Within DFT-PBEsol, the band of the Ge-H stretch of GeH bonded to three Si (one mode per cell) at the reacting site before the step Cl* + H* → HCl(g) (at neighbouring atoms of two dimers in one row (Ge-Cl and Ge-H)) on otherwise clean Si(001)-2×1 (2.4 nm² cell) (remark: not checked against measurements; rough, from few k-points) is found to have an infrared intensity (per cell, summed over both in-plane directions) of 9.5 km/mol. Within r2SCAN+rVV10, the band of the antisymmetric Si-O stretch of O bonded to two Si (mixed with the antisymmetric N-C stretch of CH3 bonded to N; rock of CH3 bonded to N; one mode per cell) at the reacting site after the step O-H* + SiMe2(NMe2)2 → O-SiMe(NMe2)2* + CH4 on amorphous SiO2 with 4.1 OH/nm² (1.5 nm² per periodic cell) (remark: not checked against measurements; one small patch, and a learned potential made the glass; the product may have lower forms) is found to have an infrared intensity (per cell, field normal to the surface) of 110 km/mol.